DFT results

According to r2SCAN ΔSCF on r2SCAN+rVV10 geometries, a surface Ru atom (bonded to 6 Al and 4 Ru, and to S of the adsorbate; 0.1 Å above the adsorbate-free surface's top heavy atom; one of 2 alike) beside intact adsorbed MeSH on bare RuAl(110) (coverage 1.00 per nm²) (remark: its lab check passed, but had no case like this; at best metastable, as a reacted form is lower) has a Ru 3d5/2 core-level shift with respect to the substrate line of 0.23 eV, an initial-state contribution to the substrate-referenced ruthenium 3d5/2 binding-energy shift of 0.30 eV and a relaxation contribution to the Ru 3d5/2 chemical shift with respect to the substrate peak of -0.07 eV.